First-principles data

When P diffusion along the coincidence interface between Cu (111) and the Ta-terminated (0001) face of WC-type TaN (4:3 coincidence cell, rotation angle 30°, TaN strained by -0.6% and -0.6%) is calculated with GGA-PBEsol (remark: the same calculation in r2SCAN missed its lab check; an idealized interface; may depend on the cell's width), the diffusion barrier of the P interstitial or interstitialcy along [-101] is 1.20 eV and the diffusion barrier of the P interstitial or interstitialcy along [1-21] is 1.20 eV.